Q: What does DFT (r2SCAN) give for Y<sub>2</sub>NiPt (Pmc2<sub>1</sub>)?
A: The computed energy gap including spin-orbit interaction is 0.00 eV.

Task: estimate the DFT (r2SCAN) result for Ta<sub>2</sub>IrPd (P4/mmm).
Answer: computed energy gap including spin-orbit interaction 0.00 eV

Task: estimate the DFT (r2SCAN) result for Mg4AuGe (P4/mmm).
Answer: computed energy gap including spin-orbit interaction 0.00 eV

Q: What does DFT (r2SCAN) give for nickel bismuthide (Cmcm)?
A: The computed energy gap including spin-orbit interaction is 0.00 eV.
Measurements on NiBi (B8_1, P63/mmc) find a band gap of 0 eV (a metal, no gap).

Q: What does DFT (r2SCAN) give for Ba<sub>3</sub>PtSn<sub>3</sub> (C2/m)?
A: The computed energy gap including spin-orbit interaction is 0.00 eV.

Task: estimate the DFT (r2SCAN) result for La<sub>2</sub>IrB<sub>10</sub> (Pbam).
Answer: computed energy gap including spin-orbit interaction 0.00 eV

Q: What does DFT (r2SCAN) give for Sr<sub>2</sub>Ca<sub>6</sub>IrPd (Fm-3m)?
A: The computed energy gap including spin-orbit interaction is 0.00 eV.

Q: What does r²SCAN+rVV10 give for CuMnTe<sub>2</sub> (P-4m2)?
A: The computed energy gap including spin-orbit interaction is 0.00 eV.

Task: estimate the DFT (r2SCAN) result for La2Pd3AuAl4 (P-4m2).
Answer: computed energy gap including spin-orbit interaction 0.00 eV

Q: What does DFT (r2SCAN) give for Cr5Te4Se4 (C2/m)?
A: The computed energy gap including spin-orbit interaction is 0.00 eV.

Task: estimate the hybrid DFT (HSE06) result for ZrTa<sub>3</sub>N<sub>6</sub> (P2<sub>1</sub>/m).
Answer: computed energy gap including spin-orbit interaction 0.00 eV

Q: What does DFT (r2SCAN) give for V<sub>4</sub>W<sub>5</sub>Mo<sub>2</sub> (C2/m)?
A: The computed energy gap including spin-orbit interaction is 0.00 eV.

Task: estimate the DFT (r2SCAN) result for TiMnPtGa (F-43m).
Answer: computed energy gap including spin-orbit interaction 0.00 eV

Task: estimate the DFT (r2SCAN) result for HfIrAl<sub>5</sub> (P4/mmm).
Answer: computed energy gap including spin-orbit interaction 0.00 eV

Q: What does DFT (r2SCAN) give for IrPdIn<sub>2</sub> (Fm-3m)?
A: The computed energy gap including spin-orbit interaction is 0.00 eV.

Q: What does DFT (r2SCAN) give for BaPdPbSn<sub>2</sub> (I4mm)?
A: The computed energy gap including spin-orbit interaction is 0.00 eV.

Task: estimate the DFT (r2SCAN) result for Y5Cu2Sb (I4/mcm).
Answer: computed energy gap including spin-orbit interaction 0.00 eV

Task: estimate the DFT (r2SCAN) result for Ni<sub>5</sub>Pt<sub>6</sub>Ga (Immm).
Answer: computed energy gap including spin-orbit interaction 0.00 eV

Task: estimate the DFT (r2SCAN) result for CuAu<sub>5</sub>Al<sub>4</sub> (Immm).
Answer: computed energy gap including spin-orbit interaction 0.00 eV

Task: estimate the hybrid DFT (HSE06) result for copper(I) telluride (C2/m).
Answer: computed energy gap including spin-orbit interaction 0.00 eV
In the lab, Cu2Te (phase not stated) shows a band gap of 1.04 eV (300 K, indirect).

Q: What does hybrid DFT (HSE06) give for Ba<sub>2</sub>PtP<sub>3</sub> (P2<sub>1</sub>/c)?
A: The computed energy gap including spin-orbit interaction is 0.00 eV.

Q: What does DFT (r2SCAN) give for Sr<sub>2</sub>AgSn<sub>3</sub> (Fmmm)?
A: The computed energy gap including spin-orbit interaction is 0.00 eV.

Task: estimate the DFT (r2SCAN) result for Ba<sub>2</sub>Au<sub>4</sub>In<sub>3</sub>Sn (P-4m2).
Answer: computed energy gap including spin-orbit interaction 0.00 eV

Task: estimate the DFT (r2SCAN) result for Pd<sub>4</sub>Cu<sub>3</sub>Te (Fmmm).
Answer: computed energy gap including spin-orbit interaction 0.00 eV

Q: What does DFT (r2SCAN) give for HfBeSi (P63/mmc)?
A: The computed energy gap including spin-orbit interaction is 0.00 eV.

Q: What does DFT (r2SCAN) give for WCr<sub>2</sub>Al (Imm2)?
A: The computed energy gap including spin-orbit interaction is 0.00 eV.

Task: estimate the hybrid DFT (HSE06) result for ZnInP (R-3m).
Answer: computed energy gap including spin-orbit interaction 0.00 eV

Q: What does DFT (r2SCAN) give for MgAg<sub>4</sub>Au<sub>5</sub> (P4/mmm)?
A: The computed energy gap including spin-orbit interaction is 0.00 eV.

Task: estimate the DFT (r2SCAN) result for CuSn4S8 (F-43m).
Answer: computed energy gap including spin-orbit interaction 0.00 eV

Q: What does hybrid DFT (HSE06) give for YAgTe2 (Amm2)?
A: The computed energy gap including spin-orbit interaction is 0.00 eV.

Q: What does hybrid DFT (HSE06) give for ordered PbZr<sub>0.2</sub>Ti<sub>0.8</sub>O<sub>3</sub> (Cmm2)?
A: The computed energy gap including spin-orbit interaction is 3.17 eV.

Q: What does hybrid DFT (HSE06) give for Ca<sub>2</sub>ZnPb (Fm-3m)?
A: The computed energy gap including spin-orbit interaction is 0.00 eV.